[DFT-r2SCAN] Mn2FeGe in I4/mmm: maximum local magnetic moment = 3.21 Bohr magnetons, saturation magnetization = 0.00 T, abs((N_↑ − N_↓)/(N_↑ + N_↓)) at EF = 0.0 %, E(lowest non-FM order) − E(FM) = -6 meV per magnetic atom